Computed values

Formula  System  Functional  Normal component of the Si kinetic energy after 54.55 fs [eV]  Normal component of the Si kinetic energy after 78.99 fs [eV]  Normal component of the Si kinetic energy after 111.68 fs [eV]
H-terminated 4H-SiC(000-1) with one H bonded to every topmost C  recoil ejection of Si from the surface, individual trajectory of silicon recoiling perpendicularly outward from 1.70 Å below the slab's highest atom, initial kinetic energy 17.81 eV, 4 Si–C bonds to the surface, 0 K, 0.98 nm² cell  r2SCAN molecular dynamics  0.98  0.38  0.29